First-principles data

According to HSE06, CuZnO2 (P-4m2) (temperature: 300) has a share of the heat-carrying phonons' scattering that is by four-phonon collisions in HSE06 at 300 K of 8 % and a free path beyond which half of the heat is carried at 300 K by the Boltzmann equation in HSE06 of 90.3 nm. At the HSE06 level, copper zinc oxide (Cu2Zn3O5) (I-4m2) (temperature: 300) shows a share of the heat-carrying phonons' scattering that is by four-phonon collisions in HSE06 at 300 K of 8 % and a free path beyond which half of the heat is carried at 300 K by the Boltzmann equation in HSE06 of 42.8 nm.